Calculated properties

| compound | space group | case | theory | remark | result | lab value |
|---|---|---|---|---|---|---|
| lorandite (TlAsS2) | - | - | HSE | - | formation energy -0.29 eV/atom | - |
| SmScO3 | Pnma | - | BLYP | - | electronic permittivity 4.73 | - |
| layered LiVO2 | - | - | HSEsol | - | volume 8.7 Å³/atom | - |
| Ba2V4Te3O18 | C2/c, #15 | - | BLYP | it relaxed far from the starting structure | lattice constant a 21.064 Å; lattice constant b 6.013 Å; lattice constant c 15.282 Å; cell angle β 99.99 degrees | - |
| EuO | Fm-3m | - | rev-vdW-DF2 | - | bulk modulus 107 GPa | bulk modulus = 110 GPa |
| calcium platinum oxide CaPtO3 | Cmcm, #63 | on the r2SCAN structure | RPA | - | bulk modulus 177 GPa | - |
| Sr2ZnSn2OS6 | P-421m | - | r2SCAN+D4 | - | volume 24.6 Å³/atom | - |
| Li2Mo2O5(SeO3)2 | Pmn2_1, #31 | - | GGA-PBE | - | volume 13.8 Å³/atom | - |